Computed values

When aluminum substituting for zinc (Al_Zn) in K2Zn(H2P2O7)2·2H2O [P-1] is calculated with r2SCAN with HSE06 band edges (remark: further charges may be stable), the unpaired electrons (charge +1) is 0.00 and the unpaired electrons (charge 0) is 1.